First-principles data

Compound	Theory	Zn-P distance to the leaving ligand in the reactant [Å]	Total Wiberg-Mayer bond order to the leaving ligand	Relaxed force constant of the bond that breaks [N/m]	Bader charge on the leaving ligand in the reactant [e]	Electronic dissociation energy to unrelaxed fragments [kJ/mol]
gas-phase reaction ZnCl2(PH3) → ZnCl2 + PH3	PBE0-D3(BJ)	2.514	0.22	40	0.17	79